Simulation summary

When C2/m TaAs2(10-1) on I4/mmm Ba2ZrO4(110) is calculated with r2SCAN+rVV10 with HSE06 band edges (remark: this method failed a lab check: a barrier's change between two metals on one substrate), the electron barrier is 1.57 eV and the hole barrier is 3.04 eV.

When P4/mmm CoPt(100) on P-43m Cu3VS4(110) is calculated with r2SCAN+rVV10 with HSE06 band edges (remark: this method failed a lab check: a barrier's change between two metals on one substrate), the electron barrier is 0.886 eV and the hole barrier is 1.12 eV.

When a cubic TaN(100) contact on orthorhombic BaTiO3(100) is calculated with r2SCAN+rVV10 with HSE06 band edges (remark: this method failed a lab check: a barrier's change between two metals on one substrate), the electron barrier is 0.134 eV and the hole barrier is 3.38 eV.

When a cubic ZrIr3(100) contact on tetragonal Cu2ZnSiTe4(001) is calculated with r2SCAN+rVV10 with HSE06 band edges (remark: this method failed a lab check: a barrier's change between two metals on one substrate), the electron barrier is 0.653 eV and the hole barrier is 0.225 eV.

When Au(100)/MoSSe monolayer (S side down) is calculated with r2SCAN+rVV10 with HSE06 band edges (remark: this method failed a lab check: a barrier's change between two contacts, against spectra), the electron barrier is 0.516 eV and the hole barrier is 1.43 eV.

We ran r2SCAN+rVV10 with HSE06 band edges on Cu(001) on YF3(010) (β-YF3 structure) and found that its electron barrier is 3.64 eV.

We ran r2SCAN+rVV10 with HSE06 band edges on a C49 ZrSi2(010) contact on cubic MgRh2O4(100) (remark: this method failed a lab check: a barrier's change between two metals on one substrate) and found that its electron barrier is 1.70 eV and its hole barrier is 1.42 eV.

When a face-centered cubic Ag(100) contact on brownmillerite Ba2In2O5(100) is calculated with r2SCAN+rVV10 with HSE06 band edges (remark: this method failed a lab check: a barrier's change between two metals on one substrate), the electron barrier is 1.18 eV and the hole barrier is 1.00 eV.

We ran r2SCAN+rVV10 with HSE06 band edges on a cubic Fe(110) contact on rhombohedral KNdTe2(0001) (remark: this method failed a lab check: a barrier's change between two metals on one substrate; 4f levels left out) and found that its electron barrier is 1.77 eV and its hole barrier is -0.181 eV.

When C2/m CuAl(11-2) on P42/nmc HfO2(100) is calculated with r2SCAN+rVV10 with HSE06 band edges (remark: this method failed a lab check: a barrier's change between two metals on one substrate), the electron barrier is 1.74 eV and the hole barrier is 4.57 eV.

When P-3m1 PtTe2(0001) on P-3c1 Mg4Nb2O9(0001) is calculated with r2SCAN+rVV10 with HSE06 band edges (remark: this method failed a lab check: a barrier's change between two metals on one substrate), the electron barrier is 2.97 eV and the hole barrier is 2.27 eV.

We ran r2SCAN+rVV10 with HSE06 band edges on PdBi2/MoSSe monolayer (S side down) (remark: this method failed a lab check: a barrier's change between two contacts, against spectra) and found that its electron barrier is 0.187 eV and its hole barrier is 1.76 eV.

When Fm-3m VN(100) on Pnma PbBr2(100) is calculated with r2SCAN+rVV10 with HSE06 band edges (remark: this method failed a lab check: a barrier's change between two metals on one substrate), the electron barrier is 0.740 eV and the hole barrier is 2.77 eV.

We ran r2SCAN+rVV10 with HSE06 band edges on a Mo(110)/baddeleyite-structured HfO2(111) stack and found that its electron barrier is 1.51 eV.

We ran r2SCAN+rVV10 with HSE06 band edges on a tetragonal Ni3P(110) contact on tetragonal Cu2HgGeS4(110) (remark: this method failed a lab check: a barrier's change between two metals on one substrate) and found that its electron barrier is 0.576 eV and its hole barrier is 0.507 eV.

When Pm-3m RuAl(100) on P63/m Si3N4(10-10) is calculated with r2SCAN+rVV10 with HSE06 band edges (remark: this method failed a lab check: a barrier's change between two metals on one substrate), the electron barrier is 3.20 eV and the hole barrier is 2.59 eV.

We ran r2SCAN+rVV10 with HSE06 band edges on P42/mnm MoO2(001) on I4/mmm Sr4P2O(001) (remark: this method failed a lab check: a barrier's change between two metals on one substrate) and found that its electron barrier is 0.344 eV and its hole barrier is 1.56 eV.

When Im-3m V(110) on P63/mmc WSe2(0001) is calculated with r2SCAN+rVV10 with HSE06 band edges (remark: this method failed a lab check: a barrier's change between two metals on one substrate), the electron barrier is 0.628 eV and the hole barrier is 0.787 eV.

When AlSb(110) with a Cd overlayer is calculated with r2SCAN with HSE06 band edges (remark: this method failed a lab check: a barrier's change between two contacts on one III–V crystal; this method failed a lab check: a barrier's change between two nitrides or other such compounds on Si or Ge), the electron barrier is 1.19 eV and the hole barrier is 0.385 eV.

We ran r2SCAN+rVV10 with HSE06 band edges on a fcc Pt(100) contact on rhombohedral CdCN2(01-12) (remark: this method failed a lab check: a barrier's change between two metals on one substrate) and found that its electron barrier is 2.46 eV and its hole barrier is 1.14 eV.

When a Pt(001)/La2SiO5(−101) stack is calculated with r2SCAN+rVV10 with HSE06 band edges, the electron barrier is 3.63 eV.

We ran r2SCAN+rVV10 with HSE06 band edges on As(0001)/SnSe2 monolayer (remark: this method failed a lab check: a barrier's change between two contacts, against spectra) and found that its electron barrier is 0.0601 eV and its hole barrier is 1.37 eV.

When a hexagonal Ho(10-10) contact on tetragonal BaHfN2(001) is calculated with r2SCAN+rVV10 with HSE06 band edges (remark: this method failed a lab check: a barrier's change between two metals on one substrate; 4f levels left out), the electron barrier is 0.0618 eV and the hole barrier is 2.08 eV.

We ran r2SCAN+rVV10 with HSE06 band edges on a face-centered cubic Ag(111) contact on orthorhombic Ba2ZnBi2(010) (remark: this method failed a lab check: a barrier's change between two metals on one substrate) and found that its electron barrier is 0.0959 eV and its hole barrier is -0.0640 eV.